cubic SrTiO₃ (Pm-3m) with a 6.25% W fraction on the Ti sublattice (1.0×10²¹ cm⁻³), neutral dopants arranged periodically, fixed undoped r2SCAN cell, without spin-orbit interaction
functional: r²SCAN
remark: not checked against measurements
impurity potential seen by electrons 0.09 eV from EC at a crystal momentum transfer of 0.80 Å⁻¹ (rms matrix element × V_cell): 85 eV Å³

gas-phase ligand transfer Sn(N(CH₃)₂)4 + SiH₂Cl₂ -> Sn(N(CH₃)₂)3Cl + SiH₂ClN(CH₃)₂
functional: ωB97M-V//ωB97X-D3(BJ)
remark: not checked against measurements
enthalpy of reaction at 298 K: -77.1 kJ mol⁻¹
Gibbs free energy of reaction at 100 °C and 1 bar: -83.5 kJ mol⁻¹
Gibbs free energy of reaction at 200 °C and 1 bar: -85.3 kJ mol⁻¹
Gibbs free energy of reaction at 300 °C and 1 bar: -87.0 kJ mol⁻¹
Gibbs free energy of reaction at 400 °C and 1 bar: -88.7 kJ mol⁻¹

amorphous gallium-zinc oxide (1:2 Ga:Zn), H atom (neighbours Zn at 1.66 Å (which has 3 O), Zn at 1.69 Å (3 O); nearest O at 2.62 and 2.68 Å) at an O vacancy holding two H (charge 0; as two H on metals; the missing O was bonded to 1 Ga and 3 Zn; nearest metals Ga at 1.7 Å, Zn at 2.2 Å, Zn at 2.4 Å, Zn at 2.5 Å and Zn at 3.3 Å)
functional: r²SCAN
remark: such values missed their lab check, which had only other elements; a learned potential made the glass; includes a lasting rearrangement of the glass
²H QCC (C_Q): -0.043 MHz
EFG asymmetry parameter η: 0.80

isolated TiO₂(101) slab of 6 cation layers cleaved from bulk anatase (I41/amd), dopants in the second cation layer: 2 Dy for Ti and 1 O vacancy in a bare 2×1 cell of 39 Å²
functional: one-shot HSE06 on r2SCAN+rVV10 orbitals and geometries
remark: not checked against measurements; the k-mesh can miss a band edge; 4f levels left out
ionisation potential of the dopant-side surface: 7.94 eV
far-side ionization potential (IP): 8.39 eV

amorphous indium-gallium oxide (1:1 In:Ga), O atom (bonded to 2 In and 1 Ga; 3.14 Å from the defect) at an O vacancy holding two H (charge 0; as two H on metals; the missing O was bonded to 3 In and 1 Ga; nearest metals In at 1.9 Å, In at 2.1 Å, Ga at 2.4 Å, In at 2.5 Å and In at 3.9 Å)
functional: HSE06 on r2SCAN geometries
remark: such values missed their lab check; a learned potential made the glass
¹⁷O C_Q: 5.03 MHz

O-substituted AlN (P63mc, N-site dopant fraction 2.78%, dopant concentration 1.3×10²¹ cm⁻³), neutral dopants arranged periodically, fixed undoped r2SCAN cell, without spin-orbit interaction
functional: HSE06 on r2SCAN geometries
remark: not checked against measurements
dopant-induced VB edge shift (host-core reference): -0.061 eV
spectral weight retained by the valence band edge: 97 %
oxygen character of the valence band edge: 0.4 %
ΔEC on doping (host-core aligned): -0.402 eV
band-unfolding weight of the CBM state: 87 %
fraction of the conduction band edge state on oxygen: 5.9 %

bare β-Ga2O3(010), ordered monolayer of the sulfonic acid C8H18O3S (R-SO3H → RSO3* + H*, R = octyl, H* on a surface anion), 2.91 molecules per nm², 2 per cell
functional: r2SCAN+rVV10 on rev-vdW-DF2 geometries
remark: this kind of calculation missed its lab check; such changes were mostly too negative
work function change upon coating (vacuum level shift, no band bending): -0.45 eV

Ge(110), with one H on each top Ge atom, etch step (*Ge)(*GeH)2GeCl + HCl(g) → (*GeH)2GeCl2 + *GeH (HCl breaking the Ge-Ge back bond), 1.36 nm² cell
functional: rev-vdW-DF2//r2SCAN+rVV10
remark: r2SCAN+rVV10 missed its lab check on barriers
activation energy Ea with respect to the adsorbed reactant state: 1.70 eV
energy of the transition state with respect to the infinitely separated reactants: 1.49 eV
backward activation energy Ea,b: 1.60 eV

a free-standing (010) film of 6 cation layers cut from polar orthorhombic (Pca21) ZrO2, polar axis c, 2×1 cell, bare, doped with 1 Sr for Zr and 1 O vacancy per 54 Å² cell, dopants in the outermost cation layer
functional: r2SCAN+rVV10
remark: not checked against measurements
mean bond-vector displacement upon doping in cation plane 1 from the face nearest the dopants: 0.74 Å
mean bond-vector displacement upon doping in cation plane 2 from the face nearest the dopants: 0.19 Å
mean bond-vector displacement upon doping in cation plane 3 from the face nearest the dopants: 0.06 Å
mean bond-vector displacement upon doping in cation plane 4 from the face nearest the dopants: 0.03 Å
mean bond-vector displacement upon doping in cation plane 5 from the face nearest the dopants: 0.01 Å
mean bond-vector displacement upon doping in cation plane 6 from the face nearest the dopants: 0.01 Å

4-atom rhenium nucleus on the clean distorted cubic TaN(100) surface
functional: PBEsol
remark: a soft, vacancy-free slab, unlike the real crystal; the same calculation in r2SCAN+rVV10 missed its lab check; reactions weren't searched for, so a lower one may exist
relative energy of the surface-bond-cleaving geometry versus the lowest-lying intact geometry: -1.33 eV

hydroxylated α-Al₂O₃(0001) surface with 15.3 bridging OH groups per nm², Si atom (in a molecule with no bond to the surface; bonded to 2 H and 2 N) of intact adsorbed SiH2(NHtBu)2, surface coverage 0.73 nm⁻²
functional: r2SCAN ΔSCF on r2SCAN+rVV10 geometries
remark: not checked against measurements
core-level Si 2p3/2 binding-energy shift (relative to Si bonded to 2 H and 2 N in gaseous SiH2(NHtBu)2): -0.74 eV
initial-state part of the Si 2p3/2 shift (relative to Si bonded to 2 H and 2 N in gaseous SiH2(NHtBu)2): 0.05 eV
final-state (screening) part of the Si 2p3/2 shift (relative to Si bonded to 2 H and 2 N in gaseous SiH2(NHtBu)2): -0.79 eV

BiSbTe₃ (space group P2/m), Si-for-Te substitution, ordered alloy, Wyckoff 2n, coordinated by 1 Sb and 2 Bi at an average distance of 3.04 Å
functional: DD-RSH-CAM
remark: an unsure finite-size correction; spin-orbit coupling matters here, and is left out; this method missed its lab check
transition level (0/2−) above Ev: 0.10 eV
transition level (0/2−) below Ec: 0.38 eV

C interstitial (C_i) near the interface, nitrided SiO₂ on 4H-SiC polar faces, 0.6 Å into the amorphous SiO2 from interface 2, the C face, (000-1), of 4H-SiC against nitrided SiO2, bonded to 2 C at charge +2, bonded to 1 C + 3 Si at charge -2, Fermi level at the VBM of 4H-SiC, against graphite
functional: HSE06
remark: one site in one model; its depth differs with its charge; not checked against measurements
defect formation energy in charge state -2: 9.39 eV

SiO₂/Al₀.₂₅Ga₀.₇₅N stack with interfaces on the polar Al₀.₂₅Ga₀.₇₅N faces, N atom (bonded to 1 Si at 1.74 Å, 1 Al at 2.00 Å and 2 Ga at 2.02 to 2.05 Å; bonded to the added Si; 1.3 Å into the Al0.25Ga0.75N from the interface at the metal face (0001) of Al0.25Ga0.75N) at a Ga dangling bond (backed by three N) with Si in place of the Ga (charge +2; 1.6 Å into the Al0.25Ga0.75N from the interface at the metal face (0001) of Al0.25Ga0.75N) in a stack
functional: HSE06
remark: one small model of the interface
ground-state intrinsic atomic orbital (IAO) charge on the nitrogen atom: -0.96 e

Mo (molybdenum) (space group Im3̄m), interstitial-substitutional O-P pair (P on the Mo site), 108-site cell, 1.81 Å separation, no common host neighbours, O with 5 Mo neighbours
functional: PBEsol on rescaled r2SCAN geometries
remark: not checked against measurements; the interaction reaches far, so further shells and periodic images may matter
Eb (positive if bound): 0.773 eV

protonolysis reaction Sn(CH₃)₄(g) + CH₃OH(g) → Sn(CH₃O)(CH₃)₃(g) + CH₄(g)
functional: transition-state theory with Eckart tunneling on CCSD(T)//ωB97X-D3(BJ)
remark: the same calculation in ωB97M-V missed its lab check on rates; its basis overbinds saddles with such heavy atoms, so the barrier is probably too low
log10 rate constant (cm3 molecule-1 s-1, 100 °C, high-P limit): -32.3
log10 rate constant (cm3 molecule-1 s-1, 200 °C, high-P limit): -28.4
log10 rate constant (cm3 molecule-1 s-1, 300 °C, high-P limit): -25.8
log10 rate constant (cm3 molecule-1 s-1, 400 °C, high-P limit): -23.9

β-phase Si₃N₄(0001) with surface group densities of 6.0 nm⁻² (NH₂) and 6.0 nm⁻² (NH), reaction N-SiHCl2* + NH2 → N-SiHCl(NH2)* + Cl (ligand's substitution by a radical; following N-H* + SiHCl3 → N-SiHCl2* + HCl; the grafted Si is bonded to one NH of the surface), surface supercell of 1.50 nm²
functional: transition-state theory on rev-vdW-DF2//r2SCAN+rVV10
remark: not checked against measurements; a barrierless path may exist; a higher saddle may lie on the way; a lower path may exist; an electron probably moves on adsorption; the products lie above the transition state; the surface has already gained unpaired spins
log10 of the surface reaction rate constant in s⁻¹, starting from the adsorbed state, at 100 °C: -2.9
log10 of the surface reaction rate constant in s⁻¹, starting from the adsorbed state, at 200 °C: 0.6
log10 of the surface reaction rate constant in s⁻¹, starting from the adsorbed state, at 300 °C: 2.9
log10 of the surface reaction rate constant in s⁻¹, starting from the adsorbed state, at 400 °C: 4.5

polar o-phase (Pca21) ZrO₂ (011) film with 8 layers of metal ions and vacuum on both sides, polar along c, 1 × (2 N in place of 3 O) on each face of the 38 Å² cell
functional: r2SCAN+rVV10
remark: not checked against measurements; the k-mesh can miss a band edge
bulk-referenced electron affinity (positive polarization face): 1.99 eV

diamond cubic Si (space group Fd-3m), Ge on Si's site next to interstitial Si, net spin 1 μB at charge +1 and 0 μB at charge 0, in a metastable form at charge 0
functional: HISS
remark: one charge is never the lowest (negative U); it has rearranged away from the named sites
mass-weighted atomic displacement between the relaxed +1 and 0 charge states: 3.99 amu^½ Å
maximum atomic displacement between charge states +1 and 0: 0.69 Å

4H-SiC (space group P63mc), Cl on C's site next to interstitial H, on the hexagonal site of C, net spin 0 μB at charge 0 and 1 μB at charge -1
functional: r²SCAN
remark: depends on the cell's size; this method missed its lab check
acceptor level (0/−) above Ev: 2.53 eV
acceptor level (0/−) below Ec: 0.08 eV

amorphous multicomponent oxide with In, Ga and Zn cations in a mole ratio of 1:1:4, O atom (of those within 4 Å) whose 1s level changes most at an O vacancy holding one H (charge +1)
functional: r2SCAN ΔSCF
remark: not checked against measurements; a learned potential made the glass; some sites include a lasting rearrangement of the glass
1σ spread of the O 1s core-level binding-energy shift over 18 sites: 0.42 eV

reactant adduct in the vapor-phase ligand-exchange step Sn(C₂H₅)₂(CH₃)₂ + Zn(C₂H₅)₂ → Sn(C₂H₅)₃(CH₃) + Zn(C₂H₅)(CH₃), spin singlet
functional: ωB97X-D3(BJ)
entropy minus the summed entropies of the isolated reactants, all at 1 bar and 298 K: -183.8 J/(mol K)
Hirshfeld charge of the first reactant fragment: 0.01 e

bare Al(111), band of the antisymmetric Si-C stretch of CH3 bonded to Si (mixed with the rock of CH3 bonded to Si; 2 modes per cell) at the reacting site before the step SiMe3* → SiMe2* + Me* (earlier: SiMe3(NMe2) dissociates at its bond to NMe2), 1.1 nm² cell
functional: PBEsol
remark: such values missed their lab check in r2SCAN+rVV10
intensity-weighted average harmonic wavenumber: 654 1/cm

F-doped rutile GeO₂ (P42/mnm) with 1.04% of the O sites substituted (7.5×10²⁰ cm⁻³), neutral dopants arranged periodically, fixed undoped r2SCAN cell, without spin-orbit interaction
functional: TASK on r2SCAN geometries
remark: the same calculation in HSE06 missed its lab check
computed doping-induced band gap change between the host-like band edges: -0.045 eV